r²SCAN on r²SCAN+rVV10 geometries predicts that an unsupported 2-cation-layer Hf0.5Zr0.5O2 (001) slab cleaved from the tetragonal P42/nmc phase (orientation referred to a 3.6 Å × 3.6 Å × 5.2 Å cell, cation planes alternately Hf and Zr, 2 surface O per 26 Å² on each face replaced with 2 F apiece) (remark: not checked against measurements; the film left that phase as it relaxed, and what it became depends on the search; the bare film was held to its symmetry) has a reaction energy ΔE_r of the pristine film with HF, releasing H2O, per O replaced by 2 F (negative if favourable) of -2.271 eV.

one-shot HSE06 on r²SCAN+rVV10 orbitals and geometries gives an unsupported (001) nanosheet comprising 6 cationic layers of orthorhombic Pca21-HfO2 ([001] polar axis, chlorine replacing oxygen 2 for 1, 1 O replaced per 26 Å² on each face, face polarity from the unrelaxed cut) (remark: not checked against measurements; the film left that phase as it relaxed, and what it became depends on the search; rough, as the bare film leaves this phase) a reaction energy ΔE_r of the pristine film with HCl, releasing H2O, per O replaced by 2 Cl (negative if favourable) of -0.532 eV.

PBEsol on r²SCAN+rVV10 geometries predicts that an unsupported (111) nanosheet comprising 8 cationic layers of orthorhombic Pca21-ZrO2 (P ∥ c, 4 H2O(ads) per face, 46 Å² cell) (remark: the same calculation in r2SCAN+rVV10 missed its lab check; includes the effect of the field from its faces' net charge) has an adsorption energy per H2O relative to the bare film (negative if favorable) of -1.122 eV.